Th2Ag [I4/mcm] (in the Th2Cu lattice) was studied in LDA, where its calculated VBM–CBM gap equals 0.00 eV. When unstrained Th2Ag (I4/mcm) is measured, the band gap is 0 eV (a metal, no gap).
Ca2HfZrO6 [Fm-3m] (in the Pb2HfZrO6 lattice) was studied in PBEsol, where its calculated VBM–CBM gap equals 3.40 eV.
tripotassium hexachloromolybdate (K3MoCl6) [Fm-3m] was studied in SCAN, where its calculated VBM–CBM gap equals 2.42 eV.
hafnium germanate (HfGeO4) [P-4m2] (under 20 GPa) was studied in HSE06@PBE, where its calculated VBM–CBM gap equals 2.95 eV.
Within PBE+U, Sr2TiPbO6 [P4/mmm] is found to have a calculated VBM–CBM gap of 0.39 eV.
Within vdW-DF-cx, a 2D slab of germanium disulphide (GeS2) (uniaxial strain ε_yy = +3%, y in-plane and ⊥ shortest lattice vector) is found to have a calculated VBM–CBM gap of 1.08 eV.
O2-type lithium cobalt dioxide (-2.25% (0001) biaxial strain) was studied in GW (G₀W₀@PBE), where its calculated VBM–CBM gap equals 2.24 eV.
AlInGa2S6 [R3] (-1.2% (0001) biaxial strain) was studied in PBEsol, where its calculated VBM–CBM gap equals 0.97 eV.
Within PBEsol, MnFeCo [I4mm] (+3.38% [100]/[001] shear strain) (remark: doubtful) is found to have a calculated VBM–CBM gap of 0.00 eV.
Within PBEsol, Mg6SnP [Amm2] is found to have a calculated VBM–CBM gap of 0.00 eV.
Within B3LYP, K4PtNiH4 [P4/mmm] (uniaxially strained by -1% along [110]) is found to have a calculated VBM–CBM gap of 1.24 eV.
TiGe [F-43m] was studied in HSE06, where its calculated VBM–CBM gap equals 0.57 eV.
A 2D slab of Hf4SeS7 was studied in HSE06@PBE, where its calculated VBM–CBM gap equals 1.90 eV.
Ba3ZrTi2O9 [P4/mmm] (-0.5% (001) biaxial strain) was studied in PBE, where its calculated VBM–CBM gap equals 1.81 eV.
In6WO12 [R-3] (uniaxially strained by +1% along [1-100]) was studied in mBJ, where its calculated VBM–CBM gap equals 4.02 eV.
Within LDA, SiGe [Imm2] is found to have a calculated VBM–CBM gap of 0.00 eV. In experiments on Si0.5Ge0.5 (alloy, amorphous), the optical gap is 1.45 eV (film, hydrogenated a-Si,Ge:H, about 50 at.% Ge, glow discharge, Tauc plot).
manganese aluminum (MnAl) [Pm-3m] (+3% [110]/[001] shear strain) was studied in LDA, where its calculated VBM–CBM gap equals 0.00 eV.
wurtzite AlSb [P63mc] (+2.4% biaxial strain in the (0001) plane, other dimensions held) was studied in GW (G₀W₀@LDA), where its calculated VBM–CBM gap equals 0.90 eV. In the lab, unstrained AlSb (zincblende, F-43m) shows a band gap of 1.58 eV (300 K).
A sheet of WSTe was studied in r2SCAN, where its calculated VBM–CBM gap equals 1.27 eV.
Within LAK, a 2D slab of WMoO6 (-1.5% in-plane biaxial strain) is found to have a calculated VBM–CBM gap of 0.35 eV.
Within LDA (VWN), Ti2NbCo9 [Cmmm] is found to have a calculated VBM–CBM gap of 0.00 eV.
Ag3Sn4 [I4/mmm] (in the Ag3In4 lattice) was studied in PBEsol, where its calculated VBM–CBM gap equals 0.00 eV.
A 2D slab of GeSb2SeTe3 (uniaxial Δa/a_0 = +1% at fixed transverse dimensions, with a the shortest lattice vector) was studied in PBE, where its calculated VBM–CBM gap equals 0.17 eV.
W2MoN3 [Amm2] (+3% (010) biaxial strain) was studied in PBE, where its calculated VBM–CBM gap equals 0.00 eV.